Computed values

tetragonal Mn2Co4In3Ga3 (I4/mmm) by rVV10 (remark: doubtful: it includes the strain energy of another functional's geometry) => enthalpy of mixing ΔH_mix from the P4/mmm end members MnCo2Ga3 and MnCo2In3 63.19 meV/atom
tetragonal Mn2Co4In5Ga (I4/mmm) by r2SCAN (remark: doubtful) => enthalpy of mixing ΔH_mix from the P4/mmm end members MnCo2Ga3 and MnCo2In3 20.40 meV/atom